DFT results

LDA gives KNiAu3C6N6 (P312) a largest local magnetic moment (spin contribution) of 1.551 μ_B.
HISS gives the Hg2CdSSe2 (100) surface (Cmc21) (12.8-Å-thick slab) a CBM depth below vacuum of 4.61 eV.
PBEsol predicts that a mercury substitutional on aluminum in ordered Ga0.5Al0.5Sb (I-42d) (1 out of 10) has a theoretical largest gap near EF of 0.589 eV and a theoretical occupied-unoccupied gap of 0.000 eV.
r2SCAN predicts that the ordered Ta0.625Nb0.375 (110) surface (P4/mmm) (4.6-Å-thick slab) has a vacuum work function of 4.55 eV.
PBEsol gives a neutral Na vacancy in NaHF2 (Pnnm) (32-atom cell) a theoretical largest gap near EF of 7.326 eV and a theoretical occupied-unoccupied gap of 0.000 eV.
r2SCAN gives Rh2Mg2Si (P4/mbm) an atomic volume of 15.9 Å^3/atom.
HSE06 gives the Al2Fe3B2 (100) surface (Cmmm) (5.8-Å-thick slab) a net magnetic moment μ of 0.90 μB per atom.
HSE03+SOC predicts that a thin (11-20)-oriented layer of NiCo2Si3 (t_film ≈ 8 Å, surface ∥ parent {110}_cubic, outermost Co → Ir) has a density of states N(E) averaged over approximately EF ± 0.2 eV of 0.320 states/eV per atom.
r2SCAN+D4 predicts that a neutral Se vacancy in LiZn2GaSe4 (I-42m) (40-atom cell, from the pure elements) (remark: doubtful: it includes the strain energy of another functional's geometry) has an E_form of 3.36 eV.
PET-OMAD-S (machine-learned potential) predicts that InPd2Zr2Sb (I-42d) has a ΔHf of -0.74 eV atom⁻¹.
r2SCAN predicts that PdCaO3 (Cmcm) has an a-axis lattice constant of 3.102 Å, a unit-cell parameter b of 9.844 Å, a c-axis lattice parameter of 7.384 Å, a calculated density of 5.730 g cm⁻³, an avg. NN distance rNN of 2.072 Å and an average distance from Ca to its 8 nearest neighbors of 2.427 Å.
HSE06 predicts that a cobalt substitutional on platinum (5-fold site) in Pt2GdSi2 (P4/nmm) (doped with 25% cobalt) has a largest local magnetic moment (spin contribution) of 7.124 μ_B.
HSE06 gives a gallium substitutional on aluminum in Al2K2O3F2 (C2/m) (doped with 12.5% gallium) a theoretical largest gap near EF of 5.647 eV and a theoretical occupied-unoccupied gap of 5.647 eV.
PET-MAD-S 1.6 (machine-learned potential) predicts that neutral sulfur on the selenium site in ordered SnS0.5Se0.5 (R3m) (28-atom simulation cell, with respect to the elemental phases) (remark: doubtful: it includes the strain energy of another functional's geometry) has an E_form of -0.03 eV.
r2SCAN+rVV10 predicts that the FeLiO3 (100) surface (Pnna) (4.8-Å-thick slab) (remark: not the ground state) has a CBM depth below vacuum of 6.37 eV.
r2SCAN gives Fe substituting for Mg in karrooite (MgTi2O5) (Cmcm) (1 in 6) an a-axis lattice constant of 3.733 Å, a unit-cell parameter b of 9.720 Å, a c-axis lattice parameter of 10.02 Å, an average distance from the dopant site to its 6 nearest neighbors of 2.100 Å and a relative change in volume per atom of 0.173 %.